First-principles data

crystal  symmetry  system  functional  remark  principal ¹³⁹La hyperfine coupling of smallest magnitude [MHz]  principal ¹³⁹La hyperfine coupling of second-largest magnitude [MHz]  largest-magnitude principal value of the HFC tensor A(¹³⁹La) [MHz]
hexagonal La2O3  P-3m1  vacancy of O next to a vacancy of O, charge +1, spin 1/2, on the O site with 6 La at a mean 2.73 Å and the O site with 4 La at a mean 2.39 Å, about Cs symmetry, nucleus: La with 6 O at 2.35 to 2.62 Å, 4.02 Å from the atom with the most spin  HSE06 hybrid DFT  hardly checked against measurements for such a metal; the orbital term is left out, and may be large; the isotropic part lacks core polarization  145  145  168